Computed values

Au1 I1 (C2/m, no. 12), neutral Au monovacancy (site 1 of 2), 32-site supercell, μ_I at the I-rich limit by HSE06+D3(BJ) (remark: doubtful: it includes the strain energy of another functional's geometry) -> formation enthalpy 0.23 eV
Hf2 S5 Se3 Ta2 (P3m1, no. 156), neutral S on the Se site (site 2 of 3), pure-element reservoirs, 36-atom supercell by optB88-vdW (remark: doubtful: it includes the strain energy of another functional's geometry) -> formation enthalpy -0.73 eV
Cu1 Hf1 In1 Ni1 (P-3m1, no. 164), neutral Cu on the Ni site, pure-element reservoirs, 32-atom supercell by r²SCAN -> formation enthalpy 0.40 eV
Ga1 In3 Zr12 (P4/mmm, no. 123), neutral Zr monovacancy (site 2 of 5), pure-element reservoirs, 32-atom supercell by HSE06 (remark: doubtful: it includes the strain energy of another functional's geometry) -> formation enthalpy 1.48 eV
Ag3 In2 La1 (P63/mmc, no. 194), neutral La on the In site, pure-element reservoirs, 36-atom supercell by SevenNet-l3i5 (machine-learned potential) -> formation enthalpy 0.13 eV
Ga5 Y1 Zn1 (P4/mmm, no. 123), neutral Y self-interstitial, pure-element reservoirs, 28-atom supercell by r²SCAN+D3(BJ) -> formation enthalpy -2.99 eV
As2 In5 Sb3 (C2/m, no. 12), neutral O interstitial, pure-element reservoirs, 30-atom supercell by PBEsol -> formation enthalpy -1.73 eV
Al1 Cu1 Ge1 (F-43m, no. 216), neutral Cu on the Ge site, pure-element reservoirs, 24-atom supercell by MACE-MPA-0 (machine-learned potential) -> formation enthalpy 0.03 eV
O1 Rb2 S2 Zn2 (C2/m, no. 12), neutral S monovacancy, pure-element reservoirs, 28-atom supercell by LDA (remark: doubtful: it includes the strain energy of another functional's geometry) -> formation enthalpy 4.18 eV
KBiO3 (Pn-3), neutral O vacancy (2-fold site), 60-atom cell, from the pure elements by SevenNet-l3i5 (machine-learned potential) -> formation enthalpy 1.00 eV
Cd3 Hg1 Se4 (Pm, no. 6), neutral Hg monovacancy, pure-element reservoirs, 32-atom supercell by PBEsol -> formation enthalpy 2.44 eV
Al3 As4 Ga1 (I-42m, no. 121), neutral Al monovacancy (site 2 of 2), pure-element reservoirs, 32-atom supercell by r²SCAN -> formation enthalpy 4.36 eV
Al1 Fe2 Zn1 (I4/mmm, no. 139), neutral Fe monovacancy, pure-element reservoirs, 36-atom supercell by PET-OMat-S (machine-learned potential) -> formation enthalpy 1.16 eV
Ge1 Si7 Sn8 (P-4, no. 81), neutral Si self-interstitial, pure-element reservoirs, 32-atom supercell by rev-vdW-DF2 (remark: doubtful: it includes the strain energy of another functional's geometry) -> formation enthalpy 2.87 eV
Ba3 In7 Mg2 (C2/m, no. 12), neutral In monovacancy (6-fold site), pure-element reservoirs, 36-atom supercell by r²SCAN+SOC (remark: doubtful: it includes the strain energy of another functional's geometry) -> formation enthalpy 1.25 eV
Ag1 Ga2 Sc8 (C2/m, no. 12), neutral Sc monovacancy (10-fold site), pure-element reservoirs, 33-atom supercell by PBEsol -> formation enthalpy 0.77 eV
As1 Ca1 Mg2 P1 (P3m1, no. 156), neutral Ca monovacancy, pure-element reservoirs, 45-atom supercell by r²SCAN -> formation enthalpy 5.60 eV
Ag1 Au1 Pd6 (P4/mmm, no. 123), neutral Pd on the Ag site, pure-element reservoirs, 32-atom supercell by r²SCAN+SOC (remark: doubtful: it includes the strain energy of another functional's geometry) -> formation enthalpy 0.21 eV
B2 C1 Ca1 Pt2 (I4/mmm, no. 139), neutral Pt self-interstitial, pure-element reservoirs, 30-atom supercell by PET-OMat-S (machine-learned potential) -> formation enthalpy 2.79 eV
Ba2GaAsO (P-1), neutral As vacancy, 30-atom cell, from the pure elements by PET-OMat-S (machine-learned potential) -> formation enthalpy 2.72 eV
Ru6 Sb1 Ti5 (Immm, no. 71), neutral Ru monovacancy (next to 6 Ru, 1 Sb and 7 Ti), pure-element reservoirs, 24-atom supercell by HSE06 (remark: doubtful: it includes the strain energy of another functional's geometry) -> formation enthalpy 2.05 eV
Cu1 Hg1 In1 Te3 (Cm, no. 8), neutral Te self-interstitial, pure-element reservoirs, 36-atom supercell by PBEsol -> formation enthalpy 1.70 eV
Au5 Pd5 Sc2 (C2/m, no. 12), neutral Au monovacancy (next to 2 Au, 8 Pd and 2 Sc), pure-element reservoirs, 36-atom supercell by WC (remark: doubtful: it includes the strain energy of another functional's geometry) -> formation enthalpy 1.91 eV
Ca6 O8 Ru1 (I4/mmm, no. 139), neutral Ru on the Ca site, pure-element reservoirs, 30-atom supercell by r²SCAN (remark: doubtful: the reference from which the result counts may be unsound) -> formation enthalpy 5.83 eV
Ga1 In3 P4 (I-42m, no. 121), neutral Ga on the In site (site 1 of 2), pure-element reservoirs, 32-atom supercell by PBEsol -> formation enthalpy -0.17 eV
Bi2 Mn1 O6 Zn1 (R3, no. 146), neutral O monovacancy (3-fold site), pure-element reservoirs, 30-atom supercell by PBEsol -> formation enthalpy 3.51 eV
Ge1 Se2 Sn1 (Cm, no. 8), neutral Sn monovacancy (site 2 of 4), pure-element reservoirs, 48-atom supercell by r²SCAN+rVV10 (remark: doubtful: it includes the strain energy of another functional's geometry) -> formation enthalpy 0.81 eV
As1 Ca1 Ni2 Si1 (I4mm, no. 107), neutral Ni monovacancy, pure-element reservoirs, 25-atom supercell by r²SCAN -> formation enthalpy 1.10 eV
Ti2MoAu (Fm-3m), neutral Au vacancy, 32-atom cell, from the pure elements by PBEsol -> formation enthalpy 2.57 eV
Nb14RuPt (Cmmm), neutral Nb vacancy (site 6 of 6), 32-atom cell, from the pure elements by r²SCAN -> formation enthalpy 3.18 eV
Si1 Ti1 W1 (Pnma, no. 62), neutral Si on the W site, pure-element reservoirs, 24-atom supercell by r²SCAN-L (remark: doubtful: it includes the strain energy of another functional's geometry) -> formation enthalpy 1.33 eV
La1 Se1 Sn1 (I4/mmm, no. 139), neutral Se self-interstitial, pure-element reservoirs, 30-atom supercell by optPBE-vdW (remark: doubtful: it includes the strain energy of another functional's geometry) -> formation enthalpy -0.16 eV